V_O near the Al$_{2}$O$_{3}$/Al$_{0.25}$Ga$_{0.75}$N(0001) interface, 1.1 Å into the amorphous Al2O3 from interface 1, the Ga face, (0001), of Al0.25Ga0.75N against Al2O3, total charge 0, reaction: the O vacancy + H2 → 2 H on its cations by DFT-r2SCAN (remark: one path at one site in one model; not checked against measurements) → final-state energy, E$_{FS}$, with the bare neutral site and H$_{2}$ in the gas phase as the energy zero -1.10 eV
an O vacancy near the interface of amorphous HfO2 on monolayer WSe2, 6.3 Å into the amorphous HfO2 from interface 1, total charge 0, reaction: among the atoms of the O vacancy + H2, a step that breaks Hf-O, Hf-O, Hf-O and Hf-H and forms Hf-H and Hf-O by HISS (remark: one path at one site in one model; not checked against measurements) → final-state energy, E$_{FS}$, with the bare neutral site and H$_{2}$ in the gas phase as the energy zero -1.29 eV
vacant O site near the boundary between non-crystalline ZrO$_{2}$ and non-crystalline Al$_{2}$O$_{3}$, 5.4 Å into the amorphous ZrO2 from interface 1, total charge 0, reaction: the O vacancy + H2 → 2 H on its cations by HISS (remark: one path at one site in one model; the H2 is bound to the site; not checked against measurements) → final-state energy, E$_{FS}$, with the bare neutral site and H$_{2}$ in the gas phase as the energy zero -1.64 eV
oxygen vacancy near the interface of germanium (001) with SiO$_{2}$, 0.5 Å into the amorphous SiO2 from interface 1, total charge 0, reaction: Si-Ge + H2 → Si-H + H-Ge by DFT-r2SCAN (remark: one path at one site in one model; an end point may not be fully relaxed; may include a change elsewhere in the stack; not checked against measurements) → final-state energy, E$_{FS}$, with the bare neutral site and H$_{2}$ in the gas phase as the energy zero 0.24 eV
vacant O site near the amorphous Al$_{2}$O$_{3}$/monolayer MoS$_{2}$ interface, 3.7 Å into the amorphous Al2O3 from interface 1, total charge 0, reaction: the O vacancy + H2 → 2 H on its cations by RPBE (remark: one path at one site in one model; an end point may not be fully relaxed; may include a change elsewhere in the stack; not checked against measurements) → final-state energy, E$_{FS}$, with the bare neutral site and H$_{2}$ in the gas phase as the energy zero 0.12 eV